DFT results

Q: What does DFT (PBE) give for Ni2CoSi6 [#164] (-0.75% biaxial strain in the (0001) plane)?
A: The (0001) out-of-plane strain is 0.428 %.

Task: estimate the r2SCAN meta-GGA result for Pt3Ti3GeSi2 [#189] (+2% biaxial strain in the (0001) plane).
Answer: (0001) out-of-plane strain -2.096 %